With BEEF-vdW, we obtain for a neutral Y vacancy in YSc3Al2N6 (space group P-3m1) (48-atom cell) (remark: doubtful: the moment doesn't fit the electron count, so bands are partly filled on this k-mesh) a cell spin magnetic moment of 1.925 μB and a maximum local spin moment of 0.164 μB.
Calculations on a RhAsTe(010) slab (space group Pca2₁) (12.3 Å thick film) with PBEsol yield a surface formation energy of 0.9 J/m2.
With r²SCAN+D3(BJ), we obtain for the (101) surface of ScZr4In5 (space group P4/mmm) (9.3 Å film) a work function of 3.7 eV.
Calculations on Pb at the Bi position (PbBi) (site 3 of 3) in ScBi₃Sb₂Te₉ (space group P3m1) (1 out of 9) with vdW-DF3-opt2 (remark: doubtful: it includes the strain energy of another functional's geometry) yield a ΔE_sub of -0.1 eV.
Calculations on a neutral Zn vacancy defect (VZn) (site 1 of 2) in magnesium cadmium zinc oxide MgCdZn₂O₄ (space group I4̄) (supercell size: 32 atoms) with PBEsol yield a cell spin magnetic moment of 2 μB and a maximum local spin moment of 0.361 μB.
Calculations on Sr₃GeN₃ (space group R3̄) with HSE06 yield a calculated energy band gap of 0.8 eV.
With HSE06, we obtain for a (110) slab of Mg-Ti-Zn compound MgTiZn₂ (ca. 9 Å thick, outermost magnesium exchanged for cadmium) an electronic DOS in a window of about ±0.2 eV centered on the Fermi energy of 0.380 states/eV per atom.
With PBEsol, we obtain for Cl at the O position (Cl_O) (site 3 of 3) in yttrium vanadium oxide Y₂V₂O₇ (space group C2/m) (1 out of 21) a ΔE_sub of 2.8 eV.
With OFR2, we obtain for the titanium tantalum carbide TiTa₄C₄ (space group I4/m) (remark: doubtful: it includes the strain energy of another functional's geometry) an E_f of -0.8 eV atom⁻¹.
Calculations on La2Rh4AgSb3 (space group P-4m2) with PBEsol yield an electronic DOS in a window of about ±0.4 eV centered on the Fermi energy of 0.620 states/eV per atom.
With r²SCAN, we obtain for Ta at the Fe position (TaFe) in iron silicide FeSi (space group Pm3̄m) (1 out of 16) an electronic DOS in a window of about ±0.4 eV centered on the Fermi energy of 0.360 states/eV per atom.
With PBEsol, we obtain for a neutral Au vacancy defect (VAu) in Hf-Au-Ag compound HfAuAg (space group I4mm) (supercell size: 27 atoms) an electronic DOS in a window of about ±0.4 eV centered on the Fermi energy of 0.482 states/eV per atom.
With r²SCAN+rVV10, we obtain for the Y-In-Sn compound Y₁₀In₃Sn₃ (space group P6̄2m) an electronic DOS in a window of about ±0.4 eV centered on the Fermi energy of 0.722 states/eV per atom.
With PBEsol, we obtain for Ga at the Si position (GaSi) (site 2 of 3) in barium silicide BaSi₆ (space group Cmcm) (1 out of 36) a ΔE_sub of -0.3 eV.
Calculations on Hf3ZrZn2In5 (space group Pm) with r²SCAN yield a polycrystalline transverse sound velocity of 2.460 km s⁻¹ and a Debye temperature Θ_D from the average sound velocity of 297.4 K.
Calculations on the potassium gold silver oxide K₂AuAgO₄ (space group Amm2) with HSE06 yield a calculated energy band gap of 2.4 eV.
Calculations on a MgCdSSe(010) slab (space group Pm) (6.2 Å thick film) with r²SCAN yield a CBM depth below vacuum of 3.5 eV.
With MACE-MPA-0 (machine-learned potential), we obtain for Pd at the Ni position (Pd_Ni) in V-Ni-Al compound VNi₂Al (space group P4/mmm) (1 out of 16) a ΔE_sub of -0.1 eV.
With r²SCAN, we obtain for Si at the Al position (SiAl) (site 1 of 3) in La-Pd-Cu-Al compound La₂PdCu₃Al₄ (space group P4̄m2) (1 out of 16) an electronic DOS in a window of about ±0.4 eV centered on the Fermi energy of 0.590 states/eV per atom.
Calculations on La₈AsP₃Se₄ (space group C2) with r²SCAN yield an average distance between As and its 6 nearest neighbours of 3.039 Å and an average distance between P and its 6 nearest neighbours of 2.995 Å.
With PBEsol, we obtain for K2SnF6 (space group P-3m1) an ε_∞ (isotropic average) of 2.139, a directionally averaged long-wavelength refractive index of 1.462 and an optical birefringence (extraordinary minus ordinary) of -0.012.
Calculations on a two-dimensional structure of molybdenum rhenium sulfide Mo₃Re₂S₁₀ (space group Cm) (2-layer slab) with HSE06+D3(BJ) (remark: doubtful) yield a CBM depth below vacuum of 4.3 eV.
With OFR2, we obtain for a neutral Hf vacancy defect (VHf) (15-fold site) in Hf-Al-Sn compound Hf₅AlSn₂ (space group C2/c) (32-atom supercell, referenced to the pure elements) (remark: doubtful: it includes the strain energy of another functional's geometry) a defect formation enthalpy ΔH_f of 2.6 eV.
With PBEsol, we obtain for Mn at the Nb position (MnNb) in niobium sulfide NbS (space group P3̄m1) (1 out of 18) a ΔE_sub of 1.1 eV.
With PET-OMat-S (machine-learned potential), we obtain for K₄LiCuAsSb (space group Cm) a bulk modulus B of 17 GPa.
Calculations on the (11-20) surface of SrAu2AgZn2 (space group P-3m1) (4.5 Å film) with r²SCAN (remark: doubtful) yield a work function of 3.8 eV.
Calculations on N at the P position (NP) in a sheet of CrPO₅ (1 out of 4) with PBEsol yield an ionization potential (IP) of 6.8 eV.
Calculations on the Li-Zr-Cu-Au compound LiZrCu₃Au (space group R3m) with r²SCAN (remark: doubtful: the cell and its end members may not have kept one structure) yield a LiZrCu₄–LiZrAu₄ mixing energy (F4̄3m endmembers as reference) of -56.93 meV per atom.
Calculations on the (100) face of barium copper hafnium selenide BaCu₂HfSe₄ (space group I222) (12.6 Å thick film) with PBEsol yield a CBM depth below vacuum of 4.1 eV.
With PBEsol, we obtain for a neutral In vacancy defect (VIn) (site 3 of 4) in Ca-La-In compound CaLa₂In₉ (space group P4/mmm) (supercell size: 24 atoms) an electronic DOS in a window of about ±0.4 eV centered on the Fermi energy of 0.521 states/eV per atom.
Calculations on Pb at the Ti position (PbTi) in Ti₂NAs (space group P6₃/mmc) (1 out of 16) with r²SCAN+rVV10+SOC yield a ΔE_sub of 7.2 eV.
With r²SCAN+rVV10, we obtain for the (001) face of Au-Cu compound Au₂Cu (space group I4/mmm) (5.7 Å thick film) (remark: doubtful: it includes the strain energy of another functional's geometry) a surface formation energy of 1.1 J/m2.